Computed values

Calculations on F diffusion into the Al-terminated RuAl(100) surface (weakest-bound atom of a 9.8 atoms/nm² F adlayer (7 per supercell), from its preferred adsorption site to its preferred subsurface site in the top 2.15 Å, others still adsorbed) with rev-vdW-DF2 (remark: not checked against measurements; rough, as the saddle is mainly a motion of other atoms; the saddle leads to a state with another adatom moved) yield a ZPE correction to Ea of 0 eV and a frequency prefactor evaluated at 300 °C of 2.9e+12 s⁻¹.